Calculated properties

crystal  space group  theory  remark  result
monoclinic MnMg13  C2/m  PET-OMat-S (machine-learned potential)  not the ground state  min. optical phonon freq. at Γ (imag. as negative) 80.60 cm⁻¹
Nb2Mo3  P4/mmm  GGA-PBEsol  -  min. optical phonon freq. at Γ (imag. as negative) 55.76 cm⁻¹
hexagonal SnSc4C2Se  P-6m2  PET-MAD-S 1.6 (machine-learned potential)  -  min. optical phonon freq. at Γ (imag. as negative) 53.99 cm⁻¹
YZnNiGe2  I-4m2  GGA-PBEsol  -  min. optical phonon freq. at Γ (imag. as negative) 56.00 cm⁻¹
tetragonal Ni4Rh  I4/mmm  MACE-MPA-0 (machine-learned potential)  -  min. optical phonon freq. at Γ (imag. as negative) 108.5 cm⁻¹
tetragonal Co4LaCaAs4  P4/mmm  GGA-PBEsol  -  min. optical phonon freq. at Γ (imag. as negative) 72.27 cm⁻¹
trigonal Ca2SrN2  P-3m1  GGA-PBEsol  -  min. optical phonon freq. at Γ (imag. as negative) 81.25 cm⁻¹; average high-frequency dielectric constant 6.173; directionally averaged long-wavelength refractive index 2.485
FeSeS  P213  PET-OMat-S (machine-learned potential)  -  min. optical phonon freq. at Γ (imag. as negative) 155.2 cm⁻¹
monoclinic ZrY5N6  C2/m  SevenNet-0 (machine-learned potential)  -  min. optical phonon freq. at Γ (imag. as negative) 124.0 cm⁻¹
tetragonal CoRh  P4mm  PET-OMat-S (machine-learned potential)  -  min. optical phonon freq. at Γ (imag. as negative) 97.54 cm⁻¹
orthorhombic TlKSe3  Cmc21  PET-MAD-S 1.6+D3(BJ) (machine-learned potential)  -  min. optical phonon freq. at Γ (imag. as negative) 30.79 cm⁻¹
Ru2Ni2Cu  I4/mmm  GGA-PBEsol  -  min. optical phonon freq. at Γ (imag. as negative) 131.5 cm⁻¹